compound; symmetry; case; functional; remark; result
BaTaRuAs2 (barium tantalum ruthenium arsenide); I-4m2, No. 119; -; DFT-HSE06; -; average DOS within approximately ±0.2 eV of the Fermi level 0.387 states/eV per atom
YSc2InN4 (yttrium scandium indium nitride); P4mm, No. 99; -; MS0; -; electron band mass 0.32 m_0
Mn2GaSi; P4/mmm; -; DFT-r2SCAN; doubtful; heat of formation -0.21 eV per atom
LiBSe2; I-42d, No. 122; external pressure of 3 GPa; BLYP; without LO-TO splitting; highest Γ-point phonon frequency 576 cm-1
AlB2N3; P3m1, No. 156; -; AM05; -; calculated E_g (direct) 4.148 eV
rhombohedral Sb; R-3m, No. 166; under biaxial strain of +1.5% in the (10-10) plane; DFT-r2SCAN; -; "average DOS within approximately ±0.2 eV of the Fermi level 0.057 states/eV per atom; strain energy per atom 2.392 meV per atom; mean biaxial stress (tension positive) 0.831 GPa"
Ti4IrPt intermetallic; P4/mmm, No. 123; -; MACE-MPA-0 (machine-learned potential); -; "isotropic shear modulus μ (Hill approximation) 76.32 GPa; E_VRH 203.1 GPa; elastic tensor component C11 281.1 GPa; elastic tensor component C12 170.2 GPa; elastic tensor component C13 156.1 GPa; elastic tensor component C33 269.0 GPa"
Ga5As4Sb; I-4, No. 82; -; PET-OMat-S (machine-learned potential); -; "elastic tensor component C44 46.77 GPa; Poisson's ratio (Voigt–Reuss–Hill average) 0.228; empirically estimated Vickers hardness 5.555 GPa; polycrystalline longitudinal sound velocity 4.516 km/s; transverse sound velocity v_t of the polycrystalline aggregate 2.680 km/s; Debye temperature from elastic constants 302.3 K"
inverse Heusler Ti2CoSi; -; lattice fixed to that of Ti2CoGa; DFT (LDA); -; "average DOS within approximately ±0.2 eV of the Fermi level 0.794 states/eV per atom; ⟨v_F⟩ 1.346 10⁵ m/s; spin polarisation in the vicinity of the Fermi level 30.94 %; largest single-site spin moment (m_max) 1.329 μB"
Hg2Zn3STe4; R3m; -; PET-MAD-S 1.6 (machine-learned potential); -; heat of formation -0.44 eV per atom
Ta5W3N8 (tantalum tungsten nitride); C2/m, No. 12; -; DFT-PBEsol; -; bulk modulus K 375 GPa
InGaSSe; Pmn2_1, No. 31; -; DFT-PBEsol; -; electron band mass 0.23 m_0